1. CaMg2At6 (#12): r2SCAN+rVV10 formation energy -1.2 eV per atom
2. Ag5AuF6 (#12): r2SCAN meta-GGA formation energy -1.1 eV per atom
3. Mg2Pd6Ag (#136): r2SCAN meta-GGA formation energy -0.4 eV per atom
4. Ba2RhIr3Sn4 (#115): r2SCAN meta-GGA formation energy -0.5 eV per atom
5. Sr2Pt3CuSb4 (#115): r2SCAN meta-GGA formation energy -0.8 eV per atom
6. Na2BeH4 (#62): r2SCAN meta-GGA formation energy -0.3 eV per atom
7. Ba5SrAg6 (#65): r2SCAN meta-GGA formation energy -0.2 eV per atom
8. MgV4O8 (Cm): r2SCAN+U formation energy -2.5 eV per atom
9. FrGd2F7 (Cmmm): r2SCAN meta-GGA formation energy -4.1 eV per atom
10. Sc2Pd6Ga (#166): r2SCAN meta-GGA formation energy -0.7 eV per atom
11. Rb3LaNp2O9 (P-3m1): r2SCAN meta-GGA formation energy -2.9 eV per atom
12. Cs4USe5 (#79): r2SCAN+rVV10 formation energy -1.4 eV per atom
13. Fr2RbPdF6 (#139): r2SCAN meta-GGA formation energy -2.4 eV per atom
14. C10H16O4S2 (#2): r2SCAN+rVV10 formation energy -0.3 eV per atom
15. BaYbI4 (#10): r2SCAN+rVV10 formation energy -1.8 eV per atom
16. C8H7O9Tb (#2): r2SCAN+rVV10 formation energy -1.1 eV per atom